DFT results

ZrWMo2S8 (P3m1), neutral S vacancy (site 8 of 8), 36-atom cell | HSE06 | DOS within ~0.4 eV of E_F 0.141 states/eV per atom
HfZr2TiTe8 (P2/m, No. 10) | rVV10 | DOS within ~0.4 eV of E_F 0.416 states/eV per atom | isotropic shear modulus μ (Hill approximation) 19.96 GPa | VRH Young's modulus 49.26 GPa | Voigt-Reuss-Hill Poisson ratio ν_VRH 0.234